HSEsol gives V$_{2}$CAs MAX phase a μ$_{spin}$(V) of 0.00 μB.

HSE06 gives ilmenite NiTiO$_{3}$ (R$\bar{3}$) an ε$_{∞}$ of 5.08.